Calculated properties

Nb2W2S5Se3 in P3m1, neutral S vacancy (site 5 of 5), 36-atom cell, from the pure elements by PET-MAD-S 1.6 (machine-learned potential) (remark: doubtful: it includes the strain energy of another functional's geometry) → E<sub>form</sub> 3.85 eV
GeSe<sub>2</sub> in I-42d, tetragonal, neutral V<sub>Ge</sub> center, Ge-rich case, periodic cell with 24 atoms by PBE → E<sub>form</sub> 2.46 eV
SnGeO2 in P4/nmm, neutral Ge vacancy, 32-atom cell, from the pure elements by SevenNet-0 (machine-learned potential) (remark: doubtful: it includes the strain energy of another functional's geometry) → E<sub>form</sub> 0.23 eV
osbornite (TiN), neutral V<sub>Ti</sub> center, Ti-rich case, periodic cell with 32 atoms by PBEsol → E<sub>form</sub> 3.95 eV
TiSTe, neutral V<sub>Te</sub> center in a sheet, +3% in-plane biaxial strain, 36-atom supercell, referenced to the pure elements by AM05 (remark: doubtful: it includes the strain energy of another functional's geometry) → E<sub>form</sub> 1.64 eV
ordered AlSe<sub>0.5</sub>S<sub>0.5</sub> in R3m, rhombohedral, neutral S<sub>Se</sub> center, supercell size: 28 atoms, reference: pure elements by PBE+D3(BJ) → E<sub>form</sub> -0.61 eV
NbWSe<sub>2</sub>Te<sub>2</sub> in P3m1, trigonal, neutral V<sub>Se</sub> center (next to 3 Nb), supercell size: 24 atoms, reference: pure elements by PBE (remark: doubtful: it includes the strain energy of another functional's geometry) → E<sub>form</sub> 2.37 eV
Mo<sub>6</sub>InAs in Pm-3, cubic, neutral V<sub>As</sub> center, supercell size: 32 atoms, reference: pure elements by PET-MAD-S 1.6 (machine-learned potential) → E<sub>form</sub> 3.46 eV
ordered W<sub>0.5</sub>Mo<sub>0.5</sub>S<sub>2</sub> in P-6m2, hexagonal, neutral S<sub>i</sub> center, supercell size: 24 atoms, reference: pure elements by r²SCAN (remark: doubtful: it includes the strain energy of another functional's geometry) → E<sub>form</sub> 3.11 eV
In2GaAlO6 in P1, neutral In vacancy (6-fold site), 30-atom cell, from the pure elements by PBEsol (remark: doubtful) → E<sub>form</sub> 6.95 eV
corundum V<sub>2</sub>O<sub>3</sub> in R-3c, rhombohedral, neutral Vac<sub>V</sub> center, O-rich case, periodic cell with 40 atoms by PBE (remark: doubtful: it includes the strain energy of another functional's geometry) → E<sub>form</sub> -3.79 eV
SnSiO4 in C2221, neutral Si-on-Sn antisite, 24-atom cell, from the pure elements by PET-OMat-S (machine-learned potential) → E<sub>form</sub> -4.41 eV
zinc-blende SiGe in F-43m, neutral Ge interstitial, 32-atom cell, Si-rich by PBE (remark: doubtful) → E<sub>form</sub> 3.73 eV
Zr4CN3 in P4/mmm, neutral N vacancy (site 2 of 2), under +2.4% of biaxial strain in the (001) plane, 32-atom cell, from the pure elements by PBE (remark: doubtful: it includes the strain energy of another functional's geometry) → E<sub>form</sub> 3.70 eV
AuCu<sub>2</sub>Sn<sub>3</sub> in P-1, triclinic, neutral Cu<sub>Sn</sub> center (next to 2 Au and 4 Cu), supercell size: 24 atoms, reference: pure elements by PBEsol → E<sub>form</sub> 1.21 eV
Sr<sub>3</sub>AsCl<sub>3</sub> in Pm-3m, cubic, neutral Cl<sub>i</sub> center, supercell size: 28 atoms, reference: pure elements by PBEsol → E<sub>form</sub> -1.13 eV
hexagonal CdTe, neutral V<sub>Te</sub> center, Cd-rich case, periodic cell with 36 atoms by r²SCAN → E<sub>form</sub> 1.95 eV
HfTaNb2N4 in P3m1, neutral Ta-on-Nb antisite (site 1 of 2), 32-atom cell, from the pure elements by MACE-MPA-0 (machine-learned potential) → E<sub>form</sub> 0.09 eV
demicheleite-(Cl) (BiSCl), neutral S<sub>i</sub> center, supercell size: 24 atoms, reference: pure elements by LDA (remark: doubtful: it includes the strain energy of another functional's geometry) → E<sub>form</sub> 1.11 eV
rock-salt SrO in Fm-3m, cubic, neutral H<sub>i</sub> center, O-rich case, periodic cell with 32 atoms by PBE+D3(BJ) (remark: doubtful: it includes the strain energy of another functional's geometry) → E<sub>form</sub> 2.19 eV
InAlPSb in R3m, rhombohedral, neutral V<sub>P</sub> center, supercell size: 28 atoms, reference: pure elements by PBE → E<sub>form</sub> 2.68 eV
V<sub>4</sub>C<sub>3</sub>N in Pm-3m, cubic, neutral Vac<sub>V</sub> center (next to 4 C and 2 N), supercell size: 32 atoms, reference: pure elements by PBEsol → E<sub>form</sub> 3.78 eV
Ta2NbWC4 in P3m1, neutral W vacancy, 32-atom cell, from the pure elements by PBEsol → E<sub>form</sub> 3.89 eV
Ca<sub>2</sub>Si<sub>3</sub>C in R32, rhombohedral, neutral V<sub>Ca</sub> center (next to 2 C, 6 Ca and 12 Si), supercell size: 24 atoms, reference: pure elements by r²SCAN (remark: doubtful: it includes the strain energy of another functional's geometry) → E<sub>form</sub> 2.44 eV